Formula	Space group	Method	Result
CuCd$_{2}$GaS$_{4}$	I$\bar{4}$2m, tetragonal	r2SCAN	ρ 4.64 g cm⁻³; energy relative to competing phases 26 meV atom⁻¹; atomisation energy per atom 3.31 eV per atom
CsCl-type LaIn	Pm$\bar{3}$m, cubic	r2SCAN	ρ 6.80 g cm⁻³; atomisation energy per atom 3.81 eV per atom; DOS at the Fermi level 0.423 per eV per atom